Simulation summary

With DFT-HSE06, we obtain for substitutional N on the Se site (N_Se) in zinc-blende cadmium selenide a (0/-) level relative to the valence band maximum of 0.25 eV and a (0/-) level's depth below the conduction band minimum of 1.27 eV.

With r2SCAN with HSE06 band edges, we obtain for substitutional Ga on the Be site (Ga_Be) in B3 beryllium selenide (growth conditions giving the lowest defect formation energy) (remark: further charges may be stable) a formation energy with the Fermi level at midgap of 0.74 eV.

Calculations on Cl vacancy migration in rock-salt lithium chloride (charge state +1) with RPA+ on HSE06's orbitals yield a single-hop diffusion barrier at the shortest hop distance of 3.61 Å of 0.76 eV.

Calculations on the (11-20) surface of In2Mg3Se6 in No. 146 (top layer In2Se3, then Mg2Se2 and, on the other side, top layer MgSe, then Mg2Se2) with r2SCAN+rVV10 yield a surface energy γ̄ (mean of top and bottom surfaces) of 0.54 J/m^2, an occupied surface-state energy relative to the VBM of 0.34 eV and a mean tensile surface stress τ (in-plane average) of 0.2 N/m.

With DFT-HSE06, we obtain for a Schottky vacancy pair in rock-salt potassium iodide an E_f (infinitely separated, fully charged defects) of 1.81 eV.

With DFT-HSE06, we obtain for substitutional Gd on the In site (Gd_In) in In6TeO12 in No. 148 (remark: 4f levels left out) a (2+/+) level relative to the valence band maximum of 0.23 eV, a (2+/+) level's depth below the conduction band minimum of 2.64 eV, a (+/0) level relative to the valence band maximum of 0.38 eV and a (+/0) level's depth below the conduction band minimum of 2.49 eV.

Calculations on an O vacancy complexed with substitutional P on the Ge site (V_O–P_Ge) in alpha-quartz germanium dioxide in No. 152 with DFT-HSE06 (remark: the host may rearrange around P_Ge(-1)) yield an E_b (E_F at the CBM, energy released on pairing) of 0.02 eV.

Calculations on the (110) surface of NbAu in Cmme (ending in NbAu over NbAu) with DFT-r2SCAN yield a γ_surf of 1.8 J/m^2.